{"compound": "low-density amorphous InGaZnO4 (5.53 g/cm³)", "system": "O atom (bonded to 3 In and 1 Zn; 3.05 Å from the defect) at interstitial H (charge +1; as a hydroxyl; nearest metals In at 2.6 Å, In at 2.7 Å, Zn at 2.8 Å, Zn at 3.0 Å and In at 3.1 Å)", "method": "DFT-r2SCAN", "remark": "such values missed their lab check; a learned potential made the glass", "quadrupole coupling C_Q of ¹⁷O [MHz]": -2.04, "field-gradient asymmetry η": 0.34}